DFT results

1. amorphous InGa3Zn2O8 with an amorphous HfO2 overlayer, Zn atom (bonded to 4 O at 1.99 to 2.02 Å; 1.0 Å into the amorphous InGa3Zn2O8 from the interface) in a stack: DFT-HSE06 (remark: one small model of the interface) IAO-derived net atomic charge q(Zn) in the ground state 1.48 e